1. SrCaCo4Ga2B2 (space group C2): MACE-MPA-0 (machine-learned potential) bulk elastic modulus 101 GPa
2. Zr3Ta3SiGe2 (space group P-6): PET-OMAD-S (machine-learned potential) ΔHf -0.6 eV/atom
3. Y₄NiPd₃Si₂ (space group Cm): PET-OMat-S (machine-learned potential) ΔHf -0.8 eV/atom
4. BaPd₂Sn₂(100) surface (space group P4/nmm), 4.7 Å slab: r2SCAN average nearest-neighbor distance 2.742 Å, film thickness measured between the outermost atomic centers 2.705 Å, minimum nearest-neighbour distance 2.648 Å